Calculated properties

Compound	System	Functional	Remark	Energy of the defect at the boundary minus that of the same defect in bulk Al₃Sc [eV]
diffusion of the pair of substitutional Mn and a vacancy on Al sites along the Σ5 (310)[001] symmetric tilt grain boundary in L12 Al3Sc	-	DFT-r2SCAN	not checked against measurements	-2.21
diffusion of the interstitial C along the coincidence interface of Al3Sc(111) with Ta-terminated WC-type TaN(0001)	near-coincidence 1:4 cell, rotated through 0°, TaN layer under -1.6% and -1.6% in-plane strain	RPBE	the same calculation in r2SCAN missed its lab check; an idealized interface	-0.61